First-principles data

Calculations on iridium atoms randomly occupying aluminum lattice sites in Al<sub>3</sub>Sc [Pm-3m] (12.0 per 100 lattice sites, or 16% of the Al sites) with LDA on PBEsol geometries yield a density of states at the Fermi level of 0.43 states/(eV atom). Calculations on a free-standing 1.51 nm diameter [001] nanowire of TiSi2 [Cmcm] (45 atoms per repeat, as Ti15Si30) with r²SCAN (remark: magnetic here, unlike the bulk, perhaps spuriously) yield a density of states at the Fermi level of 0.292 states/(eV atom). With r²SCAN, we obtain for a free-standing 1.61 nm thick (10-10) film of TaSi2 [P6222] (23 atomic layers, both faces Si-terminated and cut 0.66 Å above the next Si layer) a density of states at the Fermi level of 0.425 states/(eV atom). With r²SCAN, we obtain for a free-standing 1.11 nm thick (10-10) film of Ni2Al3 [P-3m1] (10 atomic layers, both faces Al-terminated) a density of states at the Fermi level of 0.238 states/(eV atom). With r²SCAN on PBEsol geometries, we obtain for amorphous solid Mo<sub>48</sub>N<sub>12</sub>O<sub>40</sub> (melt-quenched) (remark: a learned potential made the glass) a density of states at the Fermi level of 0.40 states/(eV atom). With PBEsol + non-self-consistent spin-orbit coupling on rescaled r²SCAN geometries, we obtain for a free-standing (110) slab, 1.12 nm thick, of W [Im-3m] (5 atomic layers, with 7 N atoms/nm² adsorbed in an ordered layer on the top face) a Fermi-level DOS normalized per conductor atom of 0.589 states/(eV atom). With GGA-PBEsol, we obtain for amorphous solid Al<sub>3</sub>V (melt-quenched, begun with parallel moments) (remark: a learned potential made the glass) a density of states at the Fermi level of 0.58 states/(eV atom) and an excess energy over the I4/mmm crystal of 0.239 eV/atom. With PBEsol on rescaled r²SCAN geometries, we obtain for a free-standing (111) slab, 1.69 nm thick, of HfN [Fm-3m] (13 atomic layers, both faces Hf-terminated) (remark: functionals differ widely on its moments) a density of states at the Fermi level of 0.505 states/(eV atom).